crystal & symmetry & functional & mixing energy relative to ZnTe and BeTe in the F-43m structure [meV/atom] \\
\hline
BeZnTe2 & P-4m2, #115 & RPA@r2SCAN & 22.03 \\
Be3ZnTe4 & P-43m, #215 & DFT-r2SCAN & 16.83 \\